{"formula": "KLaF4", "sg": "P4/mmm, No. 123", "xc": "HSE06+BSE", "remark": "doubtful", "median energy of the optical transitions [eV]": 11.83}
{"formula": "Cu2GeTeSe2", "sg": "Cmc21", "xc": "HSEsol", "median energy of the optical transitions [eV]": 3.601}
{"formula": "Rb2Pb2AsBi", "sg": "P3m1, No. 156", "xc": "hybrid DFT (HSE06)", "median energy of the optical transitions [eV]": 2.886}
{"formula": "Y2TaNbO8", "sg": "I-4", "case": "1 + 1 superlattice", "xc": "DFT (r2SCAN)", "median energy of the optical transitions [eV]": 8.896}
{"formula": "GaPO4", "sg": "I-4", "xc": "DFT (r2SCAN)", "median energy of the optical transitions [eV]": 13.02}
{"formula": "AlAs", "sg": "P4_2/mnm, No. 136", "xc": "r2SCAN+D4", "median energy of the optical transitions [eV]": 4.907}
{"formula": "Al2SbAs", "sg": "Cmmm", "case": "1 + 1 superlattice", "xc": "hybrid DFT (HSE06)", "median energy of the optical transitions [eV]": 4.764}
{"formula": "LaYZn2As2O2", "sg": "P4mm", "case": "1 + 1 superlattice", "xc": "DD-r2SCANH", "median energy of the optical transitions [eV]": 4.977}
{"formula": "LiBSe2", "sg": "I-42d, No. 122", "xc": "MS-PBEl", "median energy of the optical transitions [eV]": 6.461}
{"formula": "Cu2GeSSe2", "sg": "Cmc21", "xc": "HSEsol", "median energy of the optical transitions [eV]": 4.073}
{"formula": "SnMg2GeO6", "sg": "C2/m, No. 12", "case": "1 + 1 superlattice", "xc": "hybrid DFT (HSE06)", "median energy of the optical transitions [eV]": 11.84}
{"formula": "Ti2PbBaO6", "sg": "P4mm, No. 99", "case": "1 + 1 superlattice", "xc": "mBEEF", "remark": "doubtful: it relaxed to a cell whose proportions differ from the given one's by over 8%", "median energy of the optical transitions [eV]": 6.759}
{"formula": "delafossite ScCuO2", "sg": "R-3m, No. 166", "xc": "TASK", "median energy of the optical transitions [eV]": 7.075}
{"formula": "AlScN2", "sg": "Pmc2_1, No. 26", "xc": "r2SCANh", "median energy of the optical transitions [eV]": 7.745}
{"formula": "Rb6TeSe5", "sg": "P31m, No. 157", "xc": "DFT (PBEsol)", "median energy of the optical transitions [eV]": 5.451}
{"formula": "VGa2PO8", "sg": "P-4, No. 81", "case": "1 + 1 superlattice", "xc": "hybrid DFT (HSE06)", "median energy of the optical transitions [eV]": 10.82}
{"formula": "HgZnBa2O4", "sg": "P2_1/m, No. 11", "case": "2 + 2 superlattice", "xc": "DFT (PBEsol)", "median energy of the optical transitions [eV]": 6.895}
{"formula": "GaAlSc2N4", "sg": "Pm, No. 6", "case": "3 + 3 superlattice", "xc": "DFT (r2SCAN)", "median energy of the optical transitions [eV]": 6.721}
{"formula": "Ba2CPNBr2", "sg": "Cm, No. 8", "xc": "DFT (PBEsol)", "median energy of the optical transitions [eV]": 6.409}
{"formula": "Al2SeSBrCl", "sg": "Pm, No. 6", "case": "2 + 2 superlattice", "xc": "HSE06+D3", "median energy of the optical transitions [eV]": 8.652}
{"formula": "scrutinyite-type SnO2", "xc": "DFT (r2SCAN)", "median energy of the optical transitions [eV]": 9.633}
{"formula": "SnPb3S2Te2", "sg": "Cm, No. 8", "xc": "DFT (PBEsol)", "median energy of the optical transitions [eV]": 2.076}
{"formula": "montroydite (HgO)", "sg": "Pnma", "xc": "rev-vdW-DF2", "median energy of the optical transitions [eV]": 4.935}
{"formula": "CdCN2", "sg": "R-3m, No. 166", "xc": "hybrid DFT (HSE06)", "median energy of the optical transitions [eV]": 8.485}
{"formula": "RbCsC2N2", "sg": "Pc, No. 7", "case": "2 + 2 superlattice", "xc": "DD-PBE0", "median energy of the optical transitions [eV]": 15.09}
{"formula": "Cd2Zn2SeTe3", "sg": "R3m, No. 160", "case": "4 + 4 superlattice", "xc": "CAM-B3LYP", "median energy of the optical transitions [eV]": 7.975}
{"formula": "Zr2HfGeO8", "sg": "I-4", "case": "1 + 1 superlattice", "xc": "LAK", "median energy of the optical transitions [eV]": 9.086}
{"formula": "GaScN2", "sg": "Pmc2_1, No. 26", "xc": "DFT (r2SCAN)", "median energy of the optical transitions [eV]": 6.480}
{"formula": "TiGeO4", "sg": "I4_1/a, No. 88", "xc": "PBEsol0", "median energy of the optical transitions [eV]": 8.761}
{"formula": "AlInGaScN4", "sg": "Pm, No. 6", "case": "1 + 1 superlattice", "xc": "hybrid DFT (HSE06)", "median energy of the optical transitions [eV]": 7.617}
{"formula": "tetragonal GeO2", "xc": "AM05", "median energy of the optical transitions [eV]": 9.696}
{"formula": "Nb2NaKO6", "sg": "P4mm, No. 99", "case": "1 + 1 superlattice", "xc": "DFT (r2SCAN)", "median energy of the optical transitions [eV]": 5.956}